SevenNet-l3i5 (machine-learned potential) gives HfSnGe2O8 (I-4) (+0.8% uniaxial strain along [001]) a volume per atom of 10.7 A^3/atom.
RPBE predicts that a sheet of CrCl3 (at the lattice parameters of CrBr3) has a highest spin moment of any atom of 3.125 μB.
r²SCAN predicts that Cs2PbSe3 (C2/m, No. 12) has a calculated minimum direct band gap of 1.348 eV.
PBE gives GaGe2SbTe5 (P3m1, No. 156) an electronic DOS in a window of about ±0.2 eV centered on the Fermi energy of 0.283 states/eV per atom.
PBE predicts that Li2PdI6 (I4/mmm, No. 139) (at 0.5 GPa) has a unit-cell parameter a of 8.552 Å, a c lattice constant of 8.733 Å, a density ρ of 4.585 g cm⁻³, a mean nearest-neighbour distance of 2.953 Å, a shortest I–neighbor distance in the first coordination shell of 2.668 Å and a ΔV/V of -2.838 %.
LDA predicts that a sheet of NbWTe4 (uniaxial strain ε_xx = +2%, x ∥ shortest lattice vector) has a transverse in-plane strain ε_trans of -0.494 %.
PBEsol predicts that Cu3Mg2CdAs4 (P-42m, No. 111) has an electronic DOS in a window of about ±0.2 eV centered on the Fermi energy of 0.452 states/eV per atom.
PBE+D3(BJ) gives Mo2Se3Te (P-3m1, No. 164) (P-3m1 chemical order, 6% hetero-pairs) a volume per atom of 20.7 A^3/atom.
PBEsol predicts that Cu3SSe2 (Cmcm, No. 63) has a calculated E_gap of 0.00 eV.
SevenNet-0+D3(BJ) (machine-learned potential) predicts that PbGeCO6 (P2) (at 2.5 GPa) has a volume per atom of 13.5 A^3/atom.
PBEsol predicts that Ga4AlP2As3 (R3m) (-2.25% biaxial strain in the (0001) plane) has a relative change in the (0001) interplanar spacing of 1.107 %.
PBE predicts that Sc2InGaN4 (Pmm2) has a formation energy from the elements of -0.81 eV per atom.